| crystal | system | method | remark | spontaneous polarization normal to (001) [μC/cm²] |
|---|---|---|---|---|
| bulk P4mm BaTiO3 | at -1% biaxial strain in its (001) plane | r²SCAN+rVV10 | not checked against measurements | 39.5 |